Computed values

According to GGA-PBE, HfN4VZr2 (space group Pmm2, orthorhombic) (+1.2% strain applied along the [010] axis) has a lattice constant a of 3.174 Å, a lattice constant b of 4.570 Å, a lattice constant c of 6.319 Å, a density of 8.479 g/cm³, a mean distance to the nearest neighbour of 2.210 Å and a shortest distance from Hf to its first shell of neighbours of 2.181 Å.
At the PBE+D4 level, MgZn3S4 (space group Pm) (Pm order with 33% unlike pairs) (remark: doubtful: it includes the strain energy of another functional's geometry) shows an energy relative to the Pmn21 order of 4.035 meV/atom.
According to GGA-PBEsol, ordered Cd0.5Zn0.5O (space group R-3m, rhombohedral) (fixed MgZnO2 cell) has a mean electron mass of 0.20 m_e.
At the GGA-PBEsol level, O4RbTiY (space group I4mm, tetragonal) shows a lowest optical phonon at the zone centre (negative if imaginary) of -131.2 cm⁻¹ and a mean electronic relative permittivity of 4.087.